Calculated properties

amorphous In₁₄Te₈₆ was studied in DFT-r2SCAN, where its static dielectric constant equals 31.052. amorphous Ga16S46Se38 was studied in DFT-r2SCAN, where its static dielectric constant equals 8.342.